HSE06+D3 predicts that orthorhombic SnSSe (space group No. 26) has a ΔE vs. Pmn21 order of 2.161 meV atom⁻¹. MACE-MPA-0 (machine-learned potential) predicts that hexagonal SnNiCu (space group No. 189) has a C44 of 17.10 GPa, a Poisson's ratio (Hill) of 0.429, a longitudinal wave velocity of the polycrystalline aggregate of 3.938 km/s, a polycrystalline transverse sound velocity of 1.386 km/s and a Debye temperature Θ_D from the average sound velocity of 190.0 K. HLE17 gives hexagonal CaBaNH (space group No. 186) a theoretical energy band gap of 2.4 eV. SevenNet-l3i5+D3(BJ) (machine-learned potential) predicts that dry ice (CO₂) (pressure: 4 GPa) has a lowest zone-centre optic mode frequency (negative when imaginary) of 57.13 cm-1. r2SCAN predicts that a nanosheet of Pb₂SeTe has an EA of 3.4 eV. PBEsol predicts that tetragonal V₂B (space group No. 140) (pressure: 20 GPa) has an average volume per atom of 10 Å³ per atom. PET-MAD-S 1.6 (machine-learned potential) gives BaSrMgH6 (space group P3m1) an average volume per atom of 13 Å³ per atom. HSE06 predicts that Ti2Nb3Ru5 (space group P4/mmm) (remark: without LO-TO splitting) has a highest phonon wavenumber at q = 0 (without LO–TO splitting) of 310 cm-1.